Relaxed structures from a DFT study of Si on C's site at the Si core of the 90° Shockley partial in SiC (F-43m)

They can include metastable forms and reference structures, such as a clean host or a free molecule. Learned potentials proposed many of the starting structures, and made any amorphous part.

The defect in the dipole's cell (C287Si289, charge +2), relaxed in r2SCAN:
576
Lattice="15.0888 -15.1411 0.0158 16.9147 15.1411 -0.0209 0 0 12.3218" pbc="T T T"
C 12.055 -10.425 0.011
C 17.391 -10.39 0.008
Si 13.834 -9.784 0.01
Si 19.136 -9.723 0.01
C 8.444 -7.896 0.018
C 13.824 -7.889 0.008
C 19.134 -7.857 0.009
Si 10.246 -7.268 0.011
Si 15.606 -7.255 0.007
Si 20.903 -7.241 0.013
C 10.279 -5.356 0.008
C 15.645 -5.364 0.004
C 20.927 -5.373 0.011
Si 22.701 -4.778 0.025
Si 6.608 -4.72 0.01
Si 12.095 -4.736 0.005
Si 17.432 -4.73 0.004
C 22.754 -2.896 0.024
C 27.848 -2.919 0.005
C 6.559 -2.808 0.003
C 12.194 -2.837 0.002
Si 8.451 -2.39 0.003
Si 14.034 -2.208 -0.001
Si 8.454 -0.198 -0.002
Si 10.827 0.449 -0.002
C 16.262 2.208 -0.004
C 27.267 2.151 0.003
C 5.844 2.319 -0.005
C 10.982 2.29 -0.001
Si 18.073 2.842 -0.007
Si 29.041 2.821 -0.009
Si 7.577 2.947 -0.003
Si 12.778 2.874 0
C 12.839 4.742 0.006
C 18.146 4.732 -0.001
C 23.547 4.676 0.028
C 7.576 4.795 -0.002
Si 25.351 5.316 0.004
Si 9.342 5.395 0.001
Si 14.615 5.367 0.002
Si 19.946 5.351 0.003
C 9.338 7.244 0.005
C 14.628 7.245 0.006
C 19.966 7.25 0.001
Si 11.104 7.855 0.023
Si 16.397 7.882 -0.001
Si 21.756 7.877 0.006
C 11.082 9.715 0.049
C 16.364 9.769 -0.006
C 21.737 9.784 -0.005
Si 12.829 10.354 0.005
Si 18.128 10.403 -0.01
Si 23.542 2.75 0.063
Si 24.525 -2.322 0.17
C 25.058 -0.501 0.604
C 26.592 -0.496 1.314
C 13.052 -12.941 1.544
Si 14.808 -12.297 1.546
C 14.737 -10.409 1.548
C 20.021 -10.34 1.545
Si 16.5 -9.766 1.55
C 16.49 -7.882 1.548
Si 18.257 -7.24 1.55
C 12.97 -5.364 1.55
C 18.291 -5.362 1.545
Si 14.775 -4.736 1.545
Si 20.066 -4.744 1.549
C 20.149 -2.863 1.539
C 3.831 -2.82 1.546
C 14.881 -2.843 1.541
Si 11.323 -2.194 1.531
Si 16.699 -2.205 1.535
Si 5.608 -2.149 1.54
C 22.169 -0.38 1.486
C 5.206 -0.263 1.502
C 11.605 -0.297 1.519
C 16.933 -0.319 1.515
Si 3.406 0.346 1.514
Si 13.442 0.331 1.527
Si 18.76 0.313 1.492
Si 30.172 0.307 1.506
C 3.248 2.237 1.527
C 13.612 2.214 1.536
C 18.954 2.2 1.524
Si 15.41 2.848 1.534
Si 20.791 2.803 1.531
Si 4.952 2.948 1.538
C 15.482 4.732 1.541
C 20.842 4.707 1.541
C 26.243 4.656 1.539
Si 6.69 5.42 1.538
Si 17.269 5.366 1.539
C 22.667 7.244 1.549
C 17.287 7.256 1.539
Si 13.746 7.871 1.548
Si 19.07 7.886 1.538
C 13.715 9.746 1.548
C 19.044 9.783 1.532
Si 15.465 10.392 1.534
Si 20.822 10.421 1.532
C 15.375 12.278 1.52
Si 17.112 12.927 1.517
C 16.892 14.82 1.509
Si 11.132 -9.82 1.554
C 11.134 -7.904 1.554
C 21.775 -7.872 1.553
Si 7.545 -7.254 1.561
Si 12.931 -7.267 1.55
Si 23.546 -7.281 1.556
C 23.542 -5.439 1.561
C 7.558 -5.318 1.551
Si 25.293 -4.833 1.626
Si 9.391 -4.734 1.562
C 9.454 -2.831 1.56
Si 21.925 -2.268 1.553
Si 26.968 -2.33 1.553
C 8.407 2.382 1.606
Si 26.267 2.718 1.55
Si 10.173 2.925 1.566
C 10.208 4.779 1.551
Si 22.652 5.319 1.567
Si 11.979 5.377 1.55
C 11.985 7.238 1.559
C 25.265 -2.993 1.715
C 24.382 2.104 1.655
Si 23.919 0.231 1.866
Si 8.093 0.619 2.085
C 29.281 -0.34 3.006
Si 21.339 0.27 3.016
Si 27.402 0.26 2.96
Si 5.974 0.529 3.002
C 15.713 -12.927 3.085
Si 17.452 -12.277 3.09
C 12.052 -10.433 3.09
C 17.391 -10.396 3.09
Si 13.832 -9.789 3.088
Si 19.137 -9.739 3.095
C 8.445 -7.899 3.099
C 13.825 -7.894 3.088
C 19.128 -7.874 3.091
Si 10.245 -7.267 3.101
Si 15.606 -7.257 3.087
Si 20.89 -7.257 3.092
C 15.647 -5.367 3.084
C 20.902 -5.406 3.089
C 10.275 -5.35 3.107
Si 22.67 -4.837 3.094
Si 6.659 -4.656 3.088
Si 12.09 -4.727 3.092
Si 17.432 -4.73 3.084
C 22.676 -3.014 3.089
C 27.852 -2.904 3.1
C 12.175 -2.817 3.089
C 17.535 -2.844 3.077
C 6.662 -2.664 3.079
Si 2.875 -2.2 3.079
Si 14.031 -2.201 3.081
Si 19.326 -2.218 3.075
Si 8.609 -2.146 3.11
C 2.631 -0.305 3.072
C 14.273 -0.313 3.067
C 19.542 -0.332 3.052
Si 0.818 0.324 3.064
Si 16.098 0.325 3.061
Si 10.897 0.358 3.092
C 11.013 2.242 3.091
C 16.273 2.212 3.069
C 21.654 2.156 3.094
C 27.243 2.157 3.063
C 5.807 2.381 3.085
Si 18.082 2.842 3.068
Si 29.031 2.81 3.058
Si 12.793 2.863 3.084
Si 7.546 3.02 3.118
C 12.843 4.738 3.088
C 18.154 4.735 3.075
C 23.544 4.675 3.128
C 7.567 4.846 3.104
Si 25.351 5.313 3.087
Si 9.34 5.421 3.085
Si 14.619 5.367 3.083
Si 19.954 5.356 3.08
C 14.629 7.245 3.085
C 9.338 7.264 3.088
C 19.977 7.263 3.078
Si 11.109 7.856 3.104
Si 16.398 7.883 3.08
Si 21.773 7.897 3.084
C 11.093 9.703 3.13
C 16.364 9.77 3.075
C 21.769 9.828 3.073
Si 12.83 10.36 3.093
Si 18.128 10.405 3.07
C 18.035 12.296 3.058
Si 14.469 12.914 3.052
Si 23.531 2.752 3.184
Si 24.358 -2.345 3.267
C 9.148 -0.292 3.268
C 23.844 -0.512 3.729
C 22.303 -0.498 4.402
C 26.735 -0.383 4.545
C 13.039 -12.945 4.619
Si 14.803 -12.303 4.624
C 14.733 -10.413 4.628
C 20.022 -10.346 4.645
Si 11.152 -9.8 4.633
Si 16.496 -9.77 4.629
C 11.148 -7.897 4.634
C 16.487 -7.885 4.628
C 21.771 -7.853 4.641
Si 12.939 -7.262 4.628
Si 23.545 -7.267 4.645
Si 7.545 -7.248 4.638
Si 18.253 -7.242 4.628
C 12.979 -5.362 4.626
C 18.286 -5.367 4.626
C 23.545 -5.419 4.648
C 7.555 -5.309 4.635
Si 20.059 -4.755 4.626
Si 14.78 -4.734 4.624
C 20.135 -2.885 4.62
C 3.833 -2.816 4.615
C 14.887 -2.841 4.618
Si 21.908 -2.323 4.61
Si 26.963 -2.272 4.63
Si 16.701 -2.202 4.616
Si 5.607 -2.147 4.604
C 5.302 -0.251 4.576
C 11.691 -0.286 4.638
C 16.924 -0.315 4.607
Si 13.491 0.338 4.628
Si 18.737 0.319 4.595
Si 30.153 0.305 4.565
Si 3.466 0.352 4.6
C 3.253 2.236 4.617
C 13.644 2.223 4.62
C 18.941 2.207 4.612
C 8.448 2.328 4.646
Si 20.772 2.819 4.618
Si 26.338 2.798 4.636
Si 4.959 2.932 4.634
Si 15.43 2.853 4.614
Si 10.215 2.961 4.62
C 15.494 4.738 4.62
C 20.836 4.719 4.625
C 26.28 4.701 4.622
C 10.216 4.8 4.62
Si 22.646 5.334 4.648
Si 6.68 5.442 4.632
Si 11.993 5.39 4.63
Si 17.277 5.369 4.618
C 11.989 7.246 4.641
C 17.292 7.259 4.619
C 22.665 7.254 4.63
Si 13.753 7.874 4.627
Si 19.074 7.888 4.618
C 13.721 9.745 4.627
C 19.047 9.786 4.61
Si 15.468 10.398 4.614
Si 20.825 10.424 4.611
C 15.377 12.286 4.598
Si 17.116 12.93 4.595
C 16.894 14.822 4.574
Si 25.303 -4.82 4.685
Si 9.378 -4.701 4.652
C 25.28 -2.971 4.739
C 9.421 -2.765 4.682
Si 11.332 -2.173 4.65
C 24.556 2.138 4.74
Si 8.711 0.518 4.865
Si 24.988 0.257 4.952
Si 21.511 0.262 6.045
C 19.628 -0.333 6.098
C 29.366 -0.343 6.121
Si 0.825 0.323 6.141
Si 16.104 0.326 6.15
Si 27.569 0.259 6.078
C 21.685 2.158 6.136
C 18.045 12.303 6.139
Si 14.476 12.906 6.14
C 15.709 -12.928 6.164
Si 17.447 -12.278 6.168
C 12.057 -10.429 6.172
C 17.39 -10.393 6.169
Si 13.835 -9.786 6.171
Si 19.133 -9.723 6.171
C 8.445 -7.892 6.179
C 13.827 -7.891 6.169
C 19.132 -7.855 6.17
Si 10.248 -7.267 6.172
Si 15.608 -7.255 6.168
Si 20.897 -7.228 6.174
C 10.284 -5.353 6.169
C 15.648 -5.364 6.165
C 20.924 -5.363 6.172
Si 22.7 -4.775 6.186
Si 6.601 -4.712 6.171
Si 12.1 -4.734 6.166
Si 17.434 -4.728 6.165
C 22.754 -2.894 6.184
C 27.85 -2.916 6.166
C 6.527 -2.813 6.164
C 12.206 -2.835 6.162
C 17.539 -2.84 6.158
Si 2.889 -2.196 6.161
Si 8.326 -2.196 6.163
Si 14.047 -2.203 6.16
Si 19.338 -2.214 6.151
C 2.66 -0.304 6.15
C 7.76 -0.327 6.161
C 14.308 -0.316 6.157
Si 6.033 0.384 6.157
Si 10.953 0.531 6.157
C 16.277 2.214 6.157
C 27.268 2.151 6.164
C 5.868 2.274 6.156
C 11.081 2.369 6.16
Si 18.081 2.846 6.154
Si 23.542 2.752 6.224
Si 29.044 2.819 6.152
Si 12.842 2.915 6.161
Si 7.569 2.972 6.158
C 18.152 4.736 6.16
C 23.547 4.678 6.189
C 7.571 4.814 6.159
C 12.869 4.774 6.167
Si 25.351 5.319 6.165
Si 9.34 5.411 6.162
Si 14.636 5.386 6.163
Si 19.95 5.354 6.164
C 9.338 7.255 6.166
C 14.639 7.26 6.167
C 19.968 7.253 6.162
Si 11.106 7.863 6.184
Si 16.406 7.892 6.16
Si 21.756 7.881 6.167
C 11.084 9.72 6.21
C 16.371 9.778 6.155
C 21.735 9.787 6.156
Si 12.832 10.358 6.166
Si 18.135 10.411 6.151
Si 24.525 -2.32 6.331
C 25.058 -0.5 6.766
C 26.591 -0.495 7.474
Si 8.704 0.518 7.46
C 9.42 -2.766 7.646
C 22.168 -0.379 7.648
C 13.055 -12.942 7.704
Si 14.811 -12.299 7.707
C 14.738 -10.41 7.71
C 20.02 -10.347 7.698
Si 11.133 -9.823 7.712
Si 16.499 -9.767 7.71
C 11.138 -7.911 7.709
C 16.49 -7.882 7.709
C 21.769 -7.857 7.708
Si 12.934 -7.269 7.709
Si 23.543 -7.276 7.718
Si 7.546 -7.248 7.721
Si 18.256 -7.238 7.71
C 12.976 -5.366 7.706
C 18.291 -5.36 7.707
C 23.542 -5.435 7.723
C 7.555 -5.309 7.709
Si 9.377 -4.701 7.685
Si 14.779 -4.736 7.705
Si 20.065 -4.741 7.712
C 20.148 -2.86 7.701
C 3.832 -2.815 7.713
C 14.887 -2.842 7.703
Si 21.925 -2.266 7.714
Si 26.968 -2.329 7.714
Si 11.331 -2.173 7.673
Si 16.703 -2.203 7.697
Si 5.607 -2.146 7.721
C 5.3 -0.251 7.737
C 11.687 -0.285 7.679
C 16.939 -0.317 7.683
Si 13.488 0.338 7.685
Si 18.763 0.314 7.657
Si 30.18 0.308 7.663
Si 3.463 0.351 7.706
C 3.251 2.236 7.689
C 13.642 2.223 7.7
C 18.956 2.202 7.688
C 8.448 2.328 7.672
Si 26.267 2.718 7.711
Si 20.793 2.804 7.693
Si 4.958 2.931 7.677
Si 15.428 2.854 7.699
Si 10.216 2.961 7.701
C 15.493 4.739 7.703
C 20.844 4.709 7.703
C 26.244 4.656 7.699
C 10.215 4.801 7.707
Si 22.653 5.322 7.728
Si 6.678 5.44 7.684
Si 11.993 5.391 7.708
Si 17.276 5.37 7.701
C 11.989 7.248 7.719
C 22.668 7.248 7.71
C 17.292 7.26 7.701
Si 13.752 7.878 7.708
Si 19.073 7.889 7.7
C 13.718 9.752 7.709
C 19.046 9.787 7.695
Si 15.468 10.396 7.695
Si 20.824 10.425 7.694
C 15.38 12.282 7.681
Si 17.119 12.929 7.678
C 16.908 14.821 7.662
Si 25.294 -4.831 7.788
C 24.381 2.104 7.816
C 25.265 -2.992 7.876
Si 23.919 0.231 8.028
C 9.149 -0.292 9.054
Si 27.402 0.26 9.118
C 15.713 -12.927 9.247
Si 17.452 -12.277 9.248
Si 13.832 -9.789 9.249
Si 19.137 -9.739 9.247
C 13.825 -7.894 9.249
C 19.128 -7.874 9.249
Si 10.245 -7.267 9.244
Si 15.606 -7.257 9.248
C 10.275 -5.35 9.228
C 15.647 -5.367 9.246
Si 12.09 -4.727 9.24
Si 17.432 -4.73 9.246
C 12.175 -2.817 9.234
C 17.535 -2.844 9.241
C 6.662 -2.664 9.249
Si 2.874 -2.2 9.245
Si 14.031 -2.201 9.238
Si 19.326 -2.218 9.239
Si 8.61 -2.146 9.217
C 2.63 -0.305 9.235
C 14.272 -0.313 9.241
C 19.542 -0.332 9.217
C 29.281 -0.34 9.162
Si 0.818 0.324 9.224
Si 16.098 0.325 9.231
Si 21.339 0.271 9.179
Si 10.898 0.359 9.228
C 11.013 2.243 9.23
C 16.273 2.212 9.238
C 27.243 2.157 9.223
C 5.807 2.382 9.227
Si 18.082 2.842 9.233
Si 29.031 2.81 9.218
Si 12.793 2.863 9.238
Si 7.546 3.02 9.199
C 12.843 4.738 9.246
C 18.154 4.735 9.239
C 7.567 4.846 9.214
Si 25.351 5.313 9.247
Si 9.34 5.421 9.242
Si 14.619 5.367 9.242
Si 19.955 5.356 9.242
C 14.629 7.245 9.246
C 9.338 7.264 9.248
C 19.977 7.263 9.24
Si 16.398 7.883 9.241
Si 21.773 7.897 9.246
C 16.364 9.77 9.236
C 21.769 9.828 9.236
Si 18.129 10.405 9.232
C 18.035 12.296 9.222
Si 14.469 12.914 9.212
C 12.052 -10.433 9.25
C 17.391 -10.396 9.25
C 8.445 -7.899 9.257
Si 20.89 -7.257 9.253
C 20.902 -5.406 9.252
Si 22.67 -4.837 9.256
Si 6.659 -4.656 9.254
C 22.676 -3.014 9.25
C 27.852 -2.904 9.261
Si 5.974 0.53 9.311
C 21.654 2.157 9.256
Si 23.531 2.752 9.346
C 23.544 4.675 9.289
Si 11.109 7.856 9.266
C 11.093 9.703 9.291
Si 12.83 10.36 9.255
Si 24.358 -2.345 9.428
C 23.844 -0.513 9.891
Si 8.093 0.619 10.234
C 22.304 -0.499 10.564
C 26.736 -0.383 10.705
Si 30.145 0.304 10.722
C 8.406 2.382 10.712
C 16.877 14.82 10.727
C 13.036 -12.944 10.78
Si 14.801 -12.301 10.784
C 14.733 -10.412 10.789
C 20.023 -10.339 10.798
Si 11.15 -9.797 10.792
Si 16.497 -9.769 10.789
C 11.144 -7.891 10.789
C 16.487 -7.885 10.789
C 21.776 -7.867 10.797
Si 7.545 -7.254 10.798
Si 12.936 -7.26 10.787
Si 23.547 -7.273 10.807
Si 18.254 -7.244 10.789
C 12.973 -5.36 10.782
C 18.286 -5.369 10.787
C 23.545 -5.423 10.809
C 7.559 -5.319 10.792
Si 20.06 -4.758 10.789
Si 25.303 -4.822 10.846
Si 9.391 -4.734 10.774
Si 14.777 -4.734 10.784
C 20.136 -2.887 10.782
C 3.831 -2.821 10.782
C 9.455 -2.831 10.768
C 14.881 -2.842 10.779
Si 21.908 -2.324 10.772
Si 26.962 -2.273 10.791
Si 11.324 -2.194 10.793
Si 16.697 -2.204 10.779
Si 5.608 -2.149 10.786
C 5.207 -0.263 10.81
C 11.607 -0.297 10.799
C 16.919 -0.318 10.774
Si 3.409 0.347 10.791
Si 13.445 0.331 10.787
Si 18.734 0.317 10.76
C 3.25 2.238 10.779
C 13.614 2.214 10.785
C 18.939 2.205 10.777
Si 15.412 2.847 10.779
Si 20.771 2.817 10.781
Si 26.338 2.798 10.796
Si 4.954 2.95 10.773
Si 10.173 2.925 10.755
C 15.483 4.732 10.782
C 20.835 4.717 10.787
C 26.279 4.701 10.782
C 10.208 4.777 10.776
Si 22.645 5.331 10.809
Si 6.691 5.423 10.779
Si 11.979 5.376 10.788
Si 17.27 5.364 10.78
C 11.985 7.237 10.801
C 17.288 7.255 10.78
C 22.664 7.251 10.79
Si 13.747 7.867 10.788
Si 19.071 7.884 10.78
C 13.718 9.739 10.788
C 19.044 9.782 10.772
Si 15.464 10.393 10.775
Si 20.823 10.42 10.773
C 15.372 12.282 10.759
Si 17.109 12.928 10.756
C 25.28 -2.973 10.9
C 24.556 2.138 10.901
Si 24.989 0.257 11.113
Si 21.511 0.261 12.206
Si 27.567 0.259 12.239
C 15.704 -12.927 12.324
Si 17.444 -12.273 12.329
C 17.537 -2.842 12.319
Si 2.872 -2.199 12.322
Si 19.337 -2.217 12.313
C 2.582 -0.31 12.311
C 14.268 -0.32 12.318
C 19.628 -0.336 12.259
C 29.362 -0.344 12.282
Si 0.786 0.32 12.302
Si 16.082 0.322 12.311
Si 5.938 0.478 12.317
C 21.685 2.157 12.297
C 18.033 12.294 12.3
Si 14.472 12.904 12.301
